First-principles data

formula; symmetry; case; method; remark; electron work function [eV]
SnGe4C; I-4m2; (100) surface, 7.6 Å film, hydrogen-capped; LDA; -; 4.0
PuRu intermetallic; Pm-3m; (110) face, d_slab = 9.4 Å; LDA; doubtful; 3.3
Ti4In; Immm; (010) surface, 7.8 Å film; r2SCAN+SOC; -; 3.7
Zr3RuO (zirconium ruthenium oxide); Cmcm; (110) face, d_slab = 12.6 Å; r2SCAN; -; 3.3
Ti6In2N (titanium indium nitride); P-3m1; (10-10) face, d_slab = 5.1 Å; PBEsol; -; 4.2
Sc6AgTe2 (scandium silver telluride); P-62m; (10-10) face, d_slab = 6.7 Å; rev-vdW-DF2; -; 3.4
SrNi2Si2N; I4/mmm; (100) surface, 3.8 Å film; PBEsol; -; 3.7
TaW2 intermetallic; C2/m; (001) face, d_slab = 18.2 Å; r2SCAN; -; 3.8
Zr2GaN (zirconium gallium nitride); R3m; (11-20) face, d_slab = 4.8 Å; r2SCAN; -; 3.3
Ca3Pd intermetallic; -; slab model of the (010) surface, roughly 10 Å in thickness, outermost Ca sites occupied by La; PBEsol; -; 2.7
HfZrN2 (hafnium zirconium nitride); Pmmn; (100) face, d_slab = 14.1 Å; rMS-RPBEl; -; 3.7
ZrNb3C3 (zirconium niobium carbide); R3m; (11-20) face, d_slab = 7.9 Å; HISS; -; 3.3
VNiGa intermetallic; I4mm; (110) face, d_slab = 3.8 Å; r2SCAN; -; 4.6
SrPt2CuSi2 (strontium platinum copper silicide); -; slab model of the (10-10) surface, ~11 Å thick, indexed on the ordered crystal's axes; PBEsol; -; 4.6
Ag2Cu3; R-3m; (10-11) surface, 9.4 Å film; MS-PBEl; -; 4.2
BaPd8P2 (barium palladium phosphide); C2/m; (001) face, d_slab = 7.5 Å; r2SCAN; -; 4.7
V3Fe2 intermetallic; P4/mmm; (110) face, d_slab = 8.1 Å; r2SCAN; doubtful; 4.5
BaSr intermetallic; P-3m1; (10-10) face, d_slab = 7.4 Å; r2SCAN+SOC; -; 2.4
ZrTi2Se6 (zirconium titanium selenide); C2/m; ultrathin sheet, 1L; rVV10; -; 5.4
VNiGe; P21/m; (010) surface, 4.0 Å film; r2SCAN; -; 4.6
Sc2Ni6Si; C2/m; (001) surface, 10.7 Å film; HSE06; -; 4.4
SrMgCu2Zn2 intermetallic; P-3m1; (11-20) face, d_slab = 4.3 Å; TM; -; 3.6
WIr intermetallic; -; slab model of the (110) surface, approx. thickness: 8 Å, orientation: {100} (parent cubic basis); LDA; -; 5.2
TaRuAu; I4mm; (110) surface, 11.7 Å film; r2SCAN; -; 4.8